We ran harmonic transition-state theory on RPBE//rev-vdW-DF2 on the elementary step acac* + H2O2* -> Hacac* + OOH* on the Rh(111) surface (Hacac: acetylacetone (enol), acac: acetylacetonate) (remark: a bond is so stretched that an adsorbate may be little more than its pieces; the path may rise further; only an estimate, as no saddle converged) and found that its log₁₀(k_−1/s⁻¹), reverse step, per site with θ = 1 for each reacting adsorbate, T = 300 °C is 11.5.

We ran harmonic transition-state theory on rev-vdW-DF2 on the decomposition of adsorbed Mo(HF)(NH)F5 to adsorbed Mo(NH)F5 and HF over the Mo/N-terminated (001) surface of β-Mo2N (remark: this method missed its lab check on barriers; only an estimate, as no saddle converged) and found that its log₁₀(k_−1/s⁻¹), reverse step, per site with θ = 1 for each reacting adsorbate, T = 300 °C is 9.4.

When the reaction MoF5* + Si* → MoF4* + SiF* on Si-terminated tetragonal MoSi2(112) is calculated with harmonic transition-state theory on optB88-vdW//rev-vdW-DF2 (remark: the same calculation in rev-vdW-DF2 missed its lab check on barriers; the surface itself rearranges; further bonds break past the saddle), the log₁₀(k_−1/s⁻¹), reverse step, per site with θ = 1 for each reacting adsorbate, T = 300 °C is 5.5.

When the reaction cyclo[CH2CH2CHCHCH2CHCHCH]* → cyclo[CH2CHCHCHCH2CHCHCH]* + H* on Si-terminated PtSi(011) (axes b < a < c) is calculated with harmonic transition-state theory on rev-vdW-DF2 (remark: this method missed its lab check on barriers), the log₁₀(k_−1/s⁻¹), reverse step, per site with θ = 1 for each reacting adsorbate, T = 300 °C is 3.2.